Simulation summary

* HoRuGe (holmium ruthenium germanide) (Pnma): r2SCAN free-carrier plasma frequency 3.00 eV, Fermi-surface rms average of v$_F$ 2.85 ×10⁵ m/s, ρ$_0$ × λ 16.9 ×10⁻¹⁶ Ω m², lowest Drude plasma frequency 2.19 eV, largest principal plasma frequency 3.75 eV, ρλ along the most favorable axis 11.8 ×10⁻¹⁶ Ω m²
* BaNi5P2 (Immm): r2SCAN free-carrier plasma frequency 2.95 eV, Fermi-surface rms average of v$_F$ 2.59 ×10⁵ m/s, ρ$_0$ × λ 16.8 ×10⁻¹⁶ Ω m², lowest Drude plasma frequency 1.81 eV, largest principal plasma frequency 3.54 eV, ρλ along the most favorable axis 11.6 ×10⁻¹⁶ Ω m²
* CaAg$_2$Ga$_5$ intermetallic (Immm): r2SCAN free-carrier plasma frequency 5.18 eV, Fermi-surface rms average of v$_F$ 8.96 ×10⁵ m/s, ρ$_0$ × λ 17.1 ×10⁻¹⁶ Ω m², lowest Drude plasma frequency 4.73 eV, largest principal plasma frequency 5.86 eV, ρλ along the most favorable axis 13.7 ×10⁻¹⁶ Ω m²
* Y$_2$FeGa$_3$ intermetallic (P6$_3$/mmc): r2SCAN free-carrier plasma frequency 2.32 eV, Fermi-surface rms average of v$_F$ 2.71 ×10⁵ m/s, ρ$_0$ × λ 27.4 ×10⁻¹⁶ Ω m², lowest Drude plasma frequency 2.27 eV, largest principal plasma frequency 2.34 eV, ρλ along the most favorable axis 23.5 ×10⁻¹⁶ Ω m²
* La$_2$ZnGa$_{10}$ intermetallic (I4/mmm): r2SCAN free-carrier plasma frequency 4.63 eV, Fermi-surface rms average of v$_F$ 7.70 ×10⁵ m/s, ρ$_0$ × λ 20.4 ×10⁻¹⁶ Ω m², lowest Drude plasma frequency 1.86 eV, largest principal plasma frequency 5.51 eV, ρλ along the most favorable axis 14.8 ×10⁻¹⁶ Ω m²
* PdAg2Au3 (P21/m): r2SCAN free-carrier plasma frequency 6.50 eV, Fermi-surface rms average of v$_F$ 9.80 ×10⁵ m/s, ρ$_0$ × λ 12.2 ×10⁻¹⁶ Ω m², lowest Drude plasma frequency 6.01 eV, largest principal plasma frequency 7.00 eV, ρλ along the most favorable axis 11.2 ×10⁻¹⁶ Ω m²
* Hf$_3$NiRu$_2$ intermetallic (P4/mmm): r2SCAN free-carrier plasma frequency 3.20 eV, Fermi-surface rms average of v$_F$ 4.05 ×10⁵ m/s, ρ$_0$ × λ 22.0 ×10⁻¹⁶ Ω m², lowest Drude plasma frequency 3.08 eV, largest principal plasma frequency 3.26 eV, ρλ along the most favorable axis 21.5 ×10⁻¹⁶ Ω m²
* SrAgGa$_2$Sn intermetallic (Imm2): r2SCAN free-carrier plasma frequency 4.33 eV, Fermi-surface rms average of v$_F$ 8.45 ×10⁵ m/s, ρ$_0$ × λ 22.8 ×10⁻¹⁶ Ω m², lowest Drude plasma frequency 3.44 eV, largest principal plasma frequency 4.84 eV, ρλ along the most favorable axis 19.3 ×10⁻¹⁶ Ω m²
* Sc$_3$In$_2$Se$_6$ (scandium indium selenide) (C2/m): r²SCAN+rVV10 free-carrier plasma frequency 2.20 eV, Fermi-surface rms average of v$_F$ 3.97 ×10⁵ m/s, ρ$_0$ × λ 43.0 ×10⁻¹⁶ Ω m², lowest Drude plasma frequency 1.70 eV, largest principal plasma frequency 2.68 eV, ρλ along the most favorable axis 31.4 ×10⁻¹⁶ Ω m²
* ScHf$_2$Al$_6$ intermetallic (P6/mmm): r2SCAN free-carrier plasma frequency 4.43 eV, Fermi-surface rms average of v$_F$ 6.31 ×10⁵ m/s, ρ$_0$ × λ 16.2 ×10⁻¹⁶ Ω m², lowest Drude plasma frequency 2.86 eV, largest principal plasma frequency 6.53 eV, ρλ along the most favorable axis 7.88 ×10⁻¹⁶ Ω m²
* Ba$_2$Ca$_2$Rh intermetallic (C2/m): r²SCAN+rVV10 free-carrier plasma frequency 2.01 eV, Fermi-surface rms average of v$_F$ 3.14 ×10⁵ m/s, ρ$_0$ × λ 40.4 ×10⁻¹⁶ Ω m², lowest Drude plasma frequency 1.95 eV, largest principal plasma frequency 2.06 eV, ρλ along the most favorable axis 38.1 ×10⁻¹⁶ Ω m²
* SrPd$_4$Ag$_8$ intermetallic (I4/mmm): r2SCAN free-carrier plasma frequency 5.22 eV, Fermi-surface rms average of v$_F$ 8.44 ×10⁵ m/s, ρ$_0$ × λ 15.9 ×10⁻¹⁶ Ω m², lowest Drude plasma frequency 5.04 eV, largest principal plasma frequency 5.31 eV, ρλ along the most favorable axis 15.8 ×10⁻¹⁶ Ω m²
* Sr$_2$MgIn$_3$Al$_4$ intermetallic (P$\bar{4}$m2): r2SCAN free-carrier plasma frequency 3.75 eV, Fermi-surface rms average of v$_F$ 8.06 ×10⁵ m/s, ρ$_0$ × λ 29.7 ×10⁻¹⁶ Ω m², lowest Drude plasma frequency 1.67 eV, largest principal plasma frequency 4.43 eV, ρλ along the most favorable axis 21.6 ×10⁻¹⁶ Ω m²
* Y$_2$TaNi$_9$ intermetallic (P4/mmm): r2SCAN free-carrier plasma frequency 3.05 eV, Fermi-surface rms average of v$_F$ 4.90 ×10⁵ m/s, ρ$_0$ × λ 29.0 ×10⁻¹⁶ Ω m², lowest Drude plasma frequency 2.83 eV, largest principal plasma frequency 3.15 eV, ρλ along the most favorable axis 25.6 ×10⁻¹⁶ Ω m²
* BaAg$_2$SnGe (barium silver tin germanide) (P4/nmm): r2SCAN free-carrier plasma frequency 4.85 eV, Fermi-surface rms average of v$_F$ 7.13 ×10⁵ m/s, ρ$_0$ × λ 15.4 ×10⁻¹⁶ Ω m², lowest Drude plasma frequency 3.94 eV, largest principal plasma frequency 5.24 eV, ρλ along the most favorable axis 13.1 ×10⁻¹⁶ Ω m²
* Pd$_2$Pt$_6$Cu intermetallic (P$\bar{6}$m2): r2SCAN free-carrier plasma frequency 6.95 eV, Fermi-surface rms average of v$_F$ 5.10 ×10⁵ m/s, ρ$_0$ × λ 5.92 ×10⁻¹⁶ Ω m², lowest Drude plasma frequency 3.83 eV, largest principal plasma frequency 8.07 eV, ρλ along the most favorable axis 4.40 ×10⁻¹⁶ Ω m²
* Sc4Ru2CuGa (R-3m): r2SCAN free-carrier plasma frequency 4.50 eV, Fermi-surface rms average of v$_F$ 4.96 ×10⁵ m/s, ρ$_0$ × λ 12.8 ×10⁻¹⁶ Ω m², lowest Drude plasma frequency 4.21 eV, largest principal plasma frequency 4.64 eV, ρλ along the most favorable axis 12.1 ×10⁻¹⁶ Ω m²
* Ag$_{14}$ZnSi (silver zinc silicide) (Amm2): r2SCAN free-carrier plasma frequency 5.97 eV, Fermi-surface rms average of v$_F$ 8.77 ×10⁵ m/s, ρ$_0$ × λ 13.4 ×10⁻¹⁶ Ω m², lowest Drude plasma frequency 5.62 eV, largest principal plasma frequency 6.16 eV, ρλ along the most favorable axis 12.3 ×10⁻¹⁶ Ω m²
* Y$_2$IrPd$_3$Ga$_4$ intermetallic (P$\bar{4}$m2): r2SCAN free-carrier plasma frequency 4.69 eV, Fermi-surface rms average of v$_F$ 5.06 ×10⁵ m/s, ρ$_0$ × λ 12.7 ×10⁻¹⁶ Ω m², lowest Drude plasma frequency 3.90 eV, largest principal plasma frequency 5.04 eV, ρλ along the most favorable axis 11.0 ×10⁻¹⁶ Ω m²
* Sn$_2$TaNbSe$_4$ (tin tantalum niobium selenide) (P$\bar{6}$m2): r2SCAN free-carrier plasma frequency 3.86 eV, Fermi-surface rms average of v$_F$ 6.61 ×10⁵ m/s, ρ$_0$ × λ 26.5 ×10⁻¹⁶ Ω m², lowest Drude plasma frequency 1.38 eV, largest principal plasma frequency 4.62 eV, ρλ along the most favorable axis 19.4 ×10⁻¹⁶ Ω m²
* yttrium manganese phosphide YMn4P2 (P42/mnm): r2SCAN free-carrier plasma frequency 1.98 eV, Fermi-surface rms average of v$_F$ 1.85 ×10⁵ m/s, ρ$_0$ × λ 25.3 ×10⁻¹⁶ Ω m², lowest Drude plasma frequency 1.78 eV, largest principal plasma frequency 2.07 eV, ρλ along the most favorable axis 22.8 ×10⁻¹⁶ Ω m²
* ScTi$_4$N$_6$ (scandium titanium nitride) (Cmcm): r2SCAN free-carrier plasma frequency 2.55 eV, Fermi-surface rms average of v$_F$ 4.06 ×10⁵ m/s, ρ$_0$ × λ 33.7 ×10⁻¹⁶ Ω m², lowest Drude plasma frequency 1.21 eV, largest principal plasma frequency 3.93 eV, ρλ along the most favorable axis 15.0 ×10⁻¹⁶ Ω m²
* Sr$_2$IrInN (strontium iridium indium nitride) (P4/mmm): r2SCAN free-carrier plasma frequency 4.98 eV, Fermi-surface rms average of v$_F$ 6.06 ×10⁵ m/s, ρ$_0$ × λ 13.1 ×10⁻¹⁶ Ω m², lowest Drude plasma frequency 4.67 eV, largest principal plasma frequency 5.56 eV, ρλ along the most favorable axis 10.4 ×10⁻¹⁶ Ω m²
* La2Cu5Ga (Cmcm): r2SCAN free-carrier plasma frequency 3.22 eV, Fermi-surface rms average of v$_F$ 3.39 ×10⁵ m/s, ρ$_0$ × λ 17.2 ×10⁻¹⁶ Ω m², lowest Drude plasma frequency 2.50 eV, largest principal plasma frequency 3.87 eV, ρλ along the most favorable axis 12.5 ×10⁻¹⁶ Ω m²